First-principles data

Calculations on a P vacancy near the interface of Al2O3 on In-terminated InP(001) (4.9 Å into the InP from interface 2, the lower cation-terminated (001) face of InP against Al2O3, at a site bonded to 4 In) with HISS (remark: one site in one model; the same calculation in HSE06 missed its lab check) yield a (+3/+1) charge transition level above the VBM of InP of 0.50 eV and a (+1/-1) charge transition level above the VBM of InP of 1.31 eV.